* Si(111), with one H on each top Si atom, etch step (*Si)3Si• + PF5(g) → (*Si)3SiF + PF4(g) (the dangling bond taking F from PF5), 1.15 nm² cell: HSE06-D3(BJ)//r²SCAN+rVV10 (remark: not checked against measurements) adsorption energy before reaction (negative if bound) -0.25 eV, reaction energy (from the separated reactants to the separated products) -0.16 eV, reaction energy (from the separated reactants to the adsorbed products, before desorption) -0.42 eV, desorption energy of the gaseous product 0.26 eV
* Si0.5Ge0.5(100)-(2×1), with one F on each dimer atom, etch step F2(g) → F (on a further Ge) + F (on a further Si), with the surface's Ge-Si parted (the first reaction of F2 near the Si-Ge back bond of (*Ge)SiF3; once the site has reacted with 2 F2), at a site where one Ge atom starts bonded to Si at 2.36, Ge at 2.43, Ge at 2.44, Ge at 2.45 Å, 1.22 nm² cell: RPBE//r²SCAN+rVV10 (remark: not checked against measurements; one random arrangement of the alloy) adsorption energy before reaction (negative if bound) 0.12 eV, reaction energy (from the separated reactants to the product) -6.37 eV
* otherwise H-covered Ge(110), reaction SiH3CH3(g) → SiH2CH3* + H* (dissociative adsorption) at two bonded surface atoms (bare Ge and bare Ge), 1.36 nm² cell: HSE06-D3(BJ)//r²SCAN+rVV10 with a ωB97M-V cluster correction (remark: not checked against measurements) adsorption energy before reaction (negative if bound) -0.49 eV, reaction energy (from the separated reactants to the product) -1.76 eV
* α-cristobalite SiO2(101) with 4.9 single Si-OH groups per nm², reaction O-HfBr3* + NH3 → O-HfBr2(NH2)* + HBr (co-reactant's ligand exchange; following O-H* + HfBr4 → O-HfBr3* + HBr; the grafted Hf is bonded to one O and one OH of the surface), 1.63 nm² simulation cell: ωB97M-V//r²SCAN+rVV10 (remark: not checked against measurements) adsorption energy before reaction (negative if bound) -1.24 eV, reaction energy (from the separated reactants to the separated products) 0.92 eV, reaction energy (from the separated reactants to the separated products, at the best site found) 0.80 eV, reaction energy (from the separated reactants to the adsorbed products, before desorption) 0.50 eV, desorption energy of the gaseous product 0.43 eV
* β-Si3N4(0001) surface with 6.0 NH2/nm² and 6.0 NH/nm², reaction N-SiH(NMe2)2* + H → N-SiH(NMe2)* + HNMe2 (ligand's removal by a hydrogen atom; following N-H* + SiH(NMe2)3 → N-SiH(NMe2)2* + HNMe2; the grafted Si is bonded to one NH of the surface), 1.50 nm² simulation cell: RPBE//r²SCAN+rVV10 (remark: not checked against measurements) adsorption energy before reaction (negative if bound) 0.06 eV, reaction energy (from the separated reactants to the separated products) -0.75 eV
* pristine wurtzite ZnO(10-10), ligand transfer O* + Htfac → O-H* + tfac* (tfac = trifluoroacetylacetonate), which hands tfac to a top Zn atom (originally bonded to 3 O), in-plane supercell area: 1.34 nm2: r²SCAN+rVV10 (remark: not checked against measurements) adsorption energy before reaction (negative if bound) -1.47 eV, reaction energy (from the separated reactants to the product) -2.16 eV, reaction energy (from the separated reactants to the product, in the surface's lowest form found) -2.49 eV
* amorphous HfO2 with 6.7 OH/nm², reaction O-H* + AlMe2(OiPr) → O-AlMe(OiPr)* + CH4 (first ligand exchange), 1.19 nm² simulation cell: rev-vdW-DF2//r²SCAN+rVV10 (remark: not checked against measurements; one patch of a glass that a learned potential made) adsorption energy before reaction (negative if bound) -2.18 eV, reaction energy (from the separated reactants to the separated products) -2.87 eV, reaction energy (from the separated reactants to the separated products, at the best site found) -3.50 eV, reaction energy (from the separated reactants to the adsorbed products, before desorption) -3.10 eV, desorption energy of the gaseous product 0.22 eV
* otherwise H-covered 4H-SiC(0001) with bilayer steps, reaction C2H4(g) → C2H4* (addition to dangling bonds; one C atom bonds to the bare site) at a bare C atom at a step's edge, a neighbouring C bears H, 2.62 nm² cell: HSE06-D3(BJ)//r²SCAN+rVV10 (remark: not checked against measurements) adsorption energy before reaction (negative if bound) -0.31 eV, reaction energy (from the separated reactants to the product) -0.68 eV